Computed values

At the transition-state theory on HSE06-D3(BJ)//r2SCAN+rVV10 level, the reaction H2O → OH* + H* (dissociative adsorption) on bare monoclinic WO3(001) (1.08 nm² cell) (remark: r2SCAN+rVV10 missed its lab check on barriers) shows a log10 of the reaction rate per free site in s⁻¹ from the gas at 1 Torr and 200 °C of -1.1, a log10 of the reaction rate per free site in s⁻¹ from the gas at 1 Torr and 300 °C of -0.7, a log10 of the reaction rate per free site in s⁻¹ from the gas at 1 Torr and 400 °C of -0.3, a log10 of the rate constant in s⁻¹ from the adsorbed state at 100 °C of -3.1, a log10 of the rate constant in s⁻¹ from the adsorbed state at 200 °C of 0.2 and a log10 of the rate constant in s⁻¹ from the adsorbed state at 300 °C of 2.4.